First-principles data

trigonal Ag$_{2}$SrS$_{2}$ (0001) (space group P$\bar{3}$m1, trigonal) (6.9 Å slab) was studied in HLE17, where its electron affinity (EA) equals 3.62 eV.
A freestanding sheet of monoclinic MoWSSe$_{3}$ (space group P2$_{1}$/m, monoclinic) (2 monolayers) was studied in rev-vdW-DF2, where its electron affinity (EA) equals 3.97 eV.
The (110) surface of Fr2NaInF6 (space group Fm-3m) (6.4 Å film) was studied in HSE06, where its electron affinity (EA) equals 1.90 eV.
Within HSE06, CaIrO3-type CoNaF$_{3}$ (110) (11.4 Å slab) is found to have an electron affinity (EA) of 2.28 eV.
Within HSE06, tetragonal Ba2ThS6 (100) (space group P4_2/nmc, #137) (5.5-Å-thick slab) is found to have an electron affinity (EA) of 2.19 eV.
Within PBEsol+U+D3(BJ), orthorhombic UNa$_{2}$O$_{4}$ (100) (space group Pbam, orthorhombic) (14.2 Å slab) is found to have an electron affinity (EA) of 3.40 eV.
A film with its surfaces parallel to the (10$\bar{1}$0) planes of Rb$_{2}$O (about 14 Å thick, with sodium in place of the outermost rubidium) was studied in r²SCAN, where its electron affinity (EA) equals 2.44 eV.
Within r²SCAN, the (010) surface of AgCdInSe3 (space group Cm) (8.5 Å film) is found to have an electron affinity (EA) of 4.32 eV.
Within HSE06, monoclinic InAgRbCl$_{6}$ (100) (space group C2, monoclinic) (13.8 Å slab) is found to have an electron affinity (EA) of 6.48 eV.
The (001) surface of Ca2SiO4 (space group C2/c) (14.9 Å film) was studied in r²SCAN, where its electron affinity (EA) equals 2.11 eV.
hexagonal SnZnBa (11$\bar{2}$0) (space group P6$_{3}$/mmc, hexagonal) (4.6 Å slab) was studied in r²SCAN, where its electron affinity (EA) equals 2.58 eV.
A freestanding sheet of monoclinic Pt$_{2}$MnSe$_{6}$ (space group C2/m, monoclinic) (2 monolayers) was studied in rVV10, where its electron affinity (EA) equals 4.99 eV.
trigonal Ca$_{2}$RaAs$_{2}$ (11$\bar{2}$0) (space group P$\bar{3}$m1, trigonal) (4.9 Å slab) was studied in HSE06, where its electron affinity (EA) equals 2.16 eV.
A sheet of LuOBr (space group R-3m) (1 layer) was studied in r2SCAN+D4, where its electron affinity (EA) equals 3.16 eV.
Within mBEEF, the (100) surface of FrCdP (space group P4/nmm) (6.7 Å film) is found to have an electron affinity (EA) of 2.68 eV.
orthorhombic Zn$_{2}$MgSrF$_{8}$ (010) (space group Cmmm, orthorhombic) (10.6 Å slab) was studied in vdW-DF, where its electron affinity (EA) equals 2.84 eV.
orthorhombic Ge$_{3}$O$_{4}$ (010) (space group Pbam, orthorhombic) (16.7 Å slab) was studied in r2SCAN+rVV10, where its electron affinity (EA) equals 3.97 eV.
Within r²SCAN, hexagonal Ru$_{2}$SrO$_{6}$ (10$\bar{1}$1) (space group P6$_{3}$/mcm, hexagonal) (4.1 Å slab) is found to have an electron affinity (EA) of 5.42 eV.
Within PBEsol, a film with its surfaces parallel to the (11$\bar{2}$0) planes of CoCuS$_{2}$ (film thickness ~12 Å, plane indexed on the ordered lattice) is found to have an electron affinity (EA) of 5.29 eV.
monoclinic GeSi$_{5}$ (001) (space group P2/c, monoclinic) (16.4 Å thick hydrogen-passivated film) was studied in LDA (remark: doubtful: the cell's symmetry or starting geometry may have kept it from a lower structure), where its electron affinity (EA) equals 4.20 eV.
Within r²SCAN, a film with its surfaces parallel to the (100) planes of CdPb$_{4}$Te$_{5}$ (thickness ≈ 8 Å, indexed as {322} in the underlying cubic cell, S substituted for the outermost Te) is found to have an electron affinity (EA) of 3.95 eV.
A S-for-Se substitution (3-fold site) in a sheet of HfSe$_{3}$ (site fraction 1/48) was studied in PBEsol, where its electron affinity (EA) equals 5.08 eV.
monoclinic Al$_{2}$Ga$_{3}$N$_{2}$P$_{3}$ (010) (space group Cm, monoclinic) (5.3 Å slab) was studied in r2SCAN+D4, where its electron affinity (EA) equals 4.45 eV.
orthorhombic SrSeO$_{3}$ (100) (space group Pnma, orthorhombic) (12.5 Å slab) was studied in LDA, where its electron affinity (EA) equals 2.14 eV.